Computed values

Within one-shot HSE06 on r²SCAN+rVV10 orbitals and geometries, a free-standing (111) slab of cubic (Fm-3m) HfO₂ with 5 cation layers (at +1.5% biaxial strain, bare, held to its symmetry) (remark: not checked against measurements; keeps its phase only while its symmetry is held) is found to have a surface energy per unit area (mean of both faces, relative to the equally strained crystal) of 1.1 J m-2 and an energy relative to the unstrained bulk monoclinic (P21/c) phase of 570.3 meV per cation.

Within CCSD(T)//ωB97X-D3(BJ), the gas-phase dissociative electron attachment e⁻ + IrOI → IrO + I⁻ (remark: not checked against measurements; some of this molecule's thresholds have a large triples correction; a ground state's spin is unsure) is found to have a thermochemical threshold at 0 K of 0.04 eV.

Within optB88-vdW//rev-vdW-DF2, TiI₃ on Si-terminated C54-TiSi₂(111) (remark: the same calculation in rev-vdW-DF2 missed its lab check on binding energies) is found to have a ΔG_ads (harmonic approximation, 200 °C, 10 Pa) of -1.37 eV, a ΔG_ads (harmonic approximation, 300 °C, 10 Pa) of -1.09 eV and a ΔG_ads (harmonic approximation, 400 °C, 10 Pa) of -0.81 eV.

Within transition-state theory with Eckart tunneling on ωB97M-V//ωB97X-D3(BJ), the gas-phase reaction HfI4 + Si(OCH3)(OSiH3)3 → Hf(OSi(OSiH3)3)I3 + CH3I (second reactant: a molecular model of a methoxy group; surface modeled: silica) (remark: not checked against measurements; another of the model's groups binds in the highest saddle, which may lie too low) is found to have a decadic logarithm of the reaction rate constant in cm³ per molecule per second at 100 °C in the high-pressure limit of -33.5, a decadic logarithm of the reaction rate constant in cm³ per molecule per second at 200 °C in the high-pressure limit of -30.0, a decadic logarithm of the reaction rate constant in cm³ per molecule per second at 300 °C in the high-pressure limit of -27.6 and a decadic logarithm of the reaction rate constant in cm³ per molecule per second at 400 °C in the high-pressure limit of -25.9.

Mo2 cluster adsorbed on clean AlN(101̄0) (lowest form found, unreacted with the surface) was studied in HSE06+D3(BJ)//r²SCAN+rVV10 (remark: the same calculation in r2SCAN+rVV10 missed its lab check), where its energy per atom to break the cluster up completely into isolated adatoms on the surface equals 1.04 eV, its single-atom removal energy, referenced to an isolated adatom on the surface equals 2.08 eV and its binding energy per atom relative to free atoms (positive = bound) equals 3.39 eV.

Within LDA, perovskite SrTiO3 with 1 Zr for Ti in 4 formula units ((001) film clamped to the lattice of LaNiO3, space group P4, pseudocubic axes a ≤ b) (remark: not checked against measurements; for one orientation of the dopants) is found to have a lattice constant a of 3.759 Å, a cell length b of 3.759 Å, a cell length c of 4.071 Å, a V_cell/Z of 57.52 Å3 and a mean bridging-anion bond angle between neighbouring octahedra of 164.0 degrees.

Within RPBE-D3//r²SCAN+rVV10, InMe3 adsorbed on Ge(100)-(2×1), with one Cl on each dimer atom (coverage 0.78 per nm², intact) (remark: not checked against measurements; at best metastable, as a reacted form is lower in r2SCAN+rVV10) is found to have an E_ads (negative for stable adsorption) of -0.33 eV.

Within r2SCAN, Cu self-diffusion along the coincidence interface of Cu(111) with Al-terminated α-Al2O3(0001) (matched at 13:4 surface cells, rotated by 13.9°, Al2O3 strained by -4.2% and -4.2%) (remark: this method missed its lab check; an idealized interface; metastable, as the host can rebuild around the defect; the cell's two interfaces act on each other across the thin layer) is found to have an energy barrier for migration of copper self-interstitials parallel to [1̄01] of 0.57 eV and an energy barrier for migration of copper self-interstitials parallel to [12̄1] of 0.57 eV.

Within ωB97M-V//r²SCAN+rVV10, the reaction O-[C6H15Si]* + Hf(NMe2)4 → O-Hf(NMe2)3* + [C6H15Si]NMe2 (Hf(NMe2)4 = tetrakis(dimethylamido)hafnium) at a full inhibitor layer of butyl(dimethylamino)dimethylsilane (bound by SiMe2(nBu)(NMe2) + H* → SiC6H15* + C2H7N; 2.1 per nm²) on amorphous SiO₂ with 4.1 OH/nm² (1.45 nm² cell) (remark: not checked against measurements; one patch of a glass that a learned potential made; the separated products may be too high; the slab has a lower form) is found to have a reaction energy from the separated reactants to the separated products of 0.37 eV.

Within rev-vdW-DF2, the elementary step CCCCC* → CCCC* + C* on NiSi(111) with mixed Ni/Si termination (remark: the surface itself rearranges) is found to have a C–C distance at the transition state (breaking bond) of 1.97 Å, a rigid-slab imaginary frequency at the first-order saddle point, given as a positive number of 349 cm^-1, a net Bader charge on the adsorbate in the activated complex of -4.35 e and an E_ZPE(TS) − E_ZPE(IS) of -0.08 eV.

Within transition-state theory on optB88-vdW//r²SCAN+rVV10, the reaction TaCl5 → TaCl4* + Cl* at a full inhibitor layer of aniline (bound by aniline → C6H6N* + ½ H2; 2.6 per nm²), less one molecule per cell, on clean Mo(110) surface (1.54 nm² cell, gas at 10 Pa) (remark: not checked against measurements; with estimated vibrations) is found to have a log10 k_fwd (k_fwd in s⁻¹, adsorbed reactant) at 400 °C of 7.1.

parallel-stacked bilayer HfS₂ (AbC AbC) (sites lettered from the bottom, anions in capitals) was studied in rev-vdW-DF2 with spin-orbit coupling (remark: not checked against measurements), where its valence band maximum at the Γ point with respect to the top-surface vacuum level equals -6.418 eV, its VBM weight on layer 1 from the bottom equals 50 %, its VBM weight on layer 2 from the bottom equals 50 %, its conduction band minimum at M relative to the top vacuum level equals -5.386 eV, its CBM weight on layer 1 from the bottom equals 50 % and its CBM weight on layer 2 from the bottom equals 50 %.